Calculated properties

ferroelectric orthorhombic HfO$_{2}$, substitutional Mg impurity at the Hf site ($\mathrm{Mg_{Hf}}$), charge -1, spin 1/2, about C1 symmetry, nucleus: O with 3 Hf at 2.05 to 2.15 Å, 2.76 Å from the atom with the most spin | r2SCAN on HSE06 geometries (remark: this charge is never the stable one; the electron may be partly the host's own) | ¹⁷O nuclear quadrupole coupling e²Qq/h 2.26 MHz | local spin population from Voronoi analysis 0.026 electrons
monoclinic ZrO$_{2}$ (space group P2$_{1}$/c), substitutional La impurity at the Zr site paired with an O-site vacancy ($\mathrm{La_{Zr}}$–$\mathrm{V_{O}}$), charge +2, spin 1/2, on the O site with 3 Zr at a mean 2.09 Å, about C1 symmetry, nucleus: O with 3 Zr at 2.04 to 2.16 Å, 2.77 Å from the atom with the most spin | r2SCAN on HSE06 geometries | ¹⁷O nuclear quadrupole coupling e²Qq/h -1.02 MHz | local spin population from Voronoi analysis 0.053 electrons
alpha-quartz SiO$_{2}$ (space group P3$_{2}$21), substitutional B impurity at the Si site paired with a substitutional Zr impurity at the Si site ($\mathrm{B_{Si}}$–$\mathrm{Zr_{Si}}$), charge 0, spin 1/2, about C1 symmetry, nucleus: O with 1 B at 1.49 Å and 1 Si at 1.64 Å, 2.09 Å from the atom with the most spin | r2SCAN on HSE06 geometries | ¹⁷O nuclear quadrupole coupling e²Qq/h 7.60 MHz | local spin population from Voronoi analysis 0.383 electrons
corundum (Al$_{2}$O$_{3}$), substitutional C impurity at the Al site paired with a substitutional La impurity at the Al site ($\mathrm{C_{Al}}$–$\mathrm{La_{Al}}$), charge +2, spin 1/2, about C1 symmetry, nucleus: O with 2 Al at 1.83 to 1.85 Å, 1 O at 2.08 Å and 1 La at 2.14 Å, with the most spin | r2SCAN on HSE06 geometries | ¹⁷O nuclear quadrupole coupling e²Qq/h -8.05 MHz | local spin population from Voronoi analysis 0.468 electrons